Simulation summary

the aqueous reaction SiH2F(SiH3) + S(O)2(OH)(OOH) → SiH2F(OSiH3) + H2SO4, undissociated molecules at 1 mol/L in pure water, no explicit solvent by ωB97M-V/SMD//B3LYP-D4 (remark: checked against only a few measurements) -> Δ<sub>r</sub>G(25 °C) -558.0 kJ mol⁻¹, electronic reaction energy ΔE -565.0 kJ mol⁻¹
breakdown of Rh(CH<sub>3</sub>)(PF<sub>3</sub>)<sub>2</sub> already adsorbed on rhodium (100) into Rh(PF<sub>3</sub>)<sub>2</sub>* and CH<sub>3</sub>* by harmonic transition-state theory on r2SCAN+rVV10//rev-vdW-DF2 (remark: the same calculation in rev-vdW-DF2 missed its lab check on barriers; a bond is so stretched that an adsorbate may be little more than its pieces; the barrier may be far too high, as the path may not begin at the reactant's lowest pose) -> log10(k<sub>f</sub>/s⁻¹) at 200 °C 9.4, log10(k<sub>f</sub>/s⁻¹) at 300 °C 10.0, log10(k<sub>f</sub>/s⁻¹) at 400 °C 10.4
gas-phase protolysis Si(CH3)3(N(CH3)2) + CH3CH2OH → Si(CH3)2(N(CH3)2)(OCH2CH3) + CH4 by ωB97X-D3(BJ) -> entropy of activation at 298 K with respect to the free reactants (singlet channel, 1 bar standard state) -189.3 J/(mol K), zero-point energy of the singlet transition state relative to the separated reactants -2.0 kJ mol⁻¹
unsupported (001) nanosheet comprising 6 cationic layers of t-HfO<sub>2</sub> (P42/nmc), orientation given for a 3.6 × 3.6 × 5.2 Å bulk cell, each surface carrying 1 adsorbed HCl per 25 Å² by one-shot HSE06 on r2SCAN+rVV10 orbitals and geometries (remark: not checked against measurements; the film left that phase as it relaxed, and what it became depends on the search) -> slab energy in excess of the bulk crystal and free HCl at 0 K, divided by the total area of both surfaces 0.053 J/m2